First-principles data

Y8C3O in R-3m
functional: r²SCAN
λe-ph: 0.28
percentage of the electron-phonon coupling constant λ from the three lowest branches: 11 %
superconducting critical temperature Tc: 0.00 K
Tc (anisotropic): 0.00 K
phonon-enhanced Sommerfeld coefficient: 19 mJ/(K² mol of formula units)
D(EF) including both spins: 0.51 per eV per atom

Ir2ZrIn in I4/mmm
functional: r²SCAN
λe-ph: 0.19
percentage of the electron-phonon coupling constant λ from the three lowest branches: 48 %
superconducting critical temperature Tc: 0.00 K
Tc (anisotropic): 0.00 K
phonon-enhanced Sommerfeld coefficient: 2.6 mJ/(K² mol of formula units)
D(EF) including both spins: 0.23 per eV per atom

Pt3Si in C2/m
functional: PBEsol+SOC
λe-ph: 0.09
percentage of the electron-phonon coupling constant λ from the three lowest branches: 21 %
superconducting critical temperature Tc: 0.00 K
Tc (anisotropic): 0.00 K
phonon-enhanced Sommerfeld coefficient: 1.2 mJ/(K² mol of formula units)
D(EF) including both spins: 0.12 per eV per atom

Ni3In2Sn in P6/mmm
functional: PBEsol+SOC
λe-ph: 0.20
percentage of the electron-phonon coupling constant λ from the three lowest branches: 25 %
superconducting critical temperature Tc: 0.00 K
Tc (anisotropic): 0.00 K
phonon-enhanced Sommerfeld coefficient: 12 mJ/(K² mol of formula units)
D(EF) including both spins: 0.68 per eV per atom